Formula, Case, Theory, Remark, Result
"Si(111), with one Br on each top Si atom", "etch step (*Si)3SiBr + Cl(g) → Si-Cl-Si, with the radical bridging the two atoms whose bond has parted (Cl• breaking the Si-Si back bond), 1.15 nm² cell", HSE06-D3(BJ)//r²SCAN+rVV10, not checked against measurements; its electronic state is in doubt; without the halogen atom's spin-orbit coupling, reaction energy from the separated reactants to the product 0.50 eV
interstitial Au in amorphous HfO2, "q = +1 e, Fermi level in mid-gap, arithmetic mean over the global-minimum sites of the cells", HSE06 on r²SCAN geometries, not checked against measurements; a learned potential made the glass, solution energy with a gas-phase Au atom as reference -0.84 eV
surface reaction CH3CH2OH* → CH3CHOH* + H* over Ru(0001) in the presence of 2.5 adsorbed acac groups per nm², "1.59 nm² cell, acac: acetylacetonate", harmonic transition-state theory on optB88-vdW//rev-vdW-DF2, the same calculation in rev-vdW-DF2 missed its lab check on clean surfaces' barriers; any barrier to entering the layer is left out, "base-10 logarithm of the reaction probability per incident gas molecule at 300 °C, if not blocked by the layer -3.5"
β-Ga2O3 (C2/m) with Pb on 1.67% of the Ga sites (6.3×10²⁰ cm⁻³), "periodic array of neutral dopants, site beside 6 O, at the undoped r2SCAN lattice, site symmetry m, no spin-orbit coupling", LAK on r²SCAN geometries, "not checked against measurements; another form is close in energy, and other methods may prefer it; the conduction band edge is ill-defined", shift upon doping of the lowest component of the split minority-spin CBM -0.494 eV; spectral weight w of the lowest-lying sublevel of the minority-spin conduction-band edge 55 %; energy shift on doping of the second-lowest component of the split conduction band minimum in the minority-spin channel 0.461 eV; share of the conduction-band-edge spectral weight in its second-lowest split component (minority spin) 45 %
Ir_Pd defect 2.3 Å below the Pd(111) surface, -, rev-vdW-DF2, this method missed its lab check on pure metals, "substitution energy E_sub (Ir on the Pd site, elemental solid reference states) 0.40 eV; energy change on moving the impurity to this site from an equivalent site 4.5 Å below the surface 0.03 eV"
HI adsorbed on Ni-terminated δ-Ni2Si(100) (axes b < a < c) precovered with 6.7 I per nm², slab area 1.05 × 10⁻¹⁴ cm² per cell, RPBE//rev-vdW-DF2, the same calculation in rev-vdW-DF2 missed its lab check on clean surfaces, "adsorption energy, with more negative values meaning stronger binding 0.28 eV; E_ads − E_ads(clean surface), positive if weaker 0.61 eV"
w-aluminium nitride, "Os-for-Al substitution, total spin moment of 0 μB in the +1 charge state and 1 μB in the 0 charge state", HISS, "from an extrapolated curve; such barriers missed their lab check, and real ones can be far lower", "ΔEb for electron capture, q = +1 (classical, from potential energy curves along the configuration coordinate) 1.60 eV"
clean Ta(110), "reaction SiH2Cl2 → SiH2Cl* + Cl* (dissociative adsorption), slab model with a 1.23 nm² lateral cell", r²SCAN+rVV10, not checked against measurements; other bonds change too, reaction energy relative to the separated reactants -6.51 eV
4H-carborundum, "complex formed by an Al-for-Si substitution and a vacancy on the Si sublattice, Si(h) and Si(k) sites, total magnetization 2 μ_B (q = -1) and 3 μ_B (q = -2)", HISS, the same atoms are lower as another defect; the spin is unsure; may be a broken-symmetry spin state; the pair isn't bound at some charges, offset ΔQ of the potential energy curve minima for charge states -1 and -2 0.68 amu^½ Å; largest shift in atomic position between the relaxed -1 and -2 charge states 0.07 Å
Nd-substituted wurtzite GaN (33.3% cation-site substitution), "σ = 0, single SQS configuration, Ga32Nd16N48", r²SCAN+rVV10, this method missed its lab check, "electronic dielectric constant in the basal plane 6.65; electronic contribution-only relative permittivity ε∞,33, 3 ∥ c 6.62"
interstitial H near the interface of GeO2 on Ge(110), "7.7 Å into the Ge from interface 1, bonded to 2 Ge at charge +1, bonded to 1 Ge at charge -1, Fermi level at the VBM of Ge, against H2 molecules", r2SCAN, one site in one model; its depth differs with its charge; not checked against measurements, E_form(q = -1) 1.75 eV
the gas-phase ion-pair formation e⁻ + LaCl2(NiPr2) → LaCl(NiPr2)⁺ + Cl⁻ + e⁻, -, ωB97M-V//ωB97X-D3(BJ), not checked against measurements, 0 K thermochemical limit for the reaction 6.68 eV